## InGaAlBiSb₂ (No. 156), (112̄0) surface
r2SCAN results
ionization potential: 4.67 eV

## Bi₂SeS₂ (No. 166), (0001) surface
r2SCAN+rVV10 results
ionization potential: 6.40 eV

## LuAlTeO₆ (No. 149), (112̄2) surface
r2SCAN results
ionization potential: 6.77 eV

## Ta₃Ir₄In₂Sb₃ (No. 215), (100) surface
r2SCAN+rVV10 results
ionization potential: 4.52 eV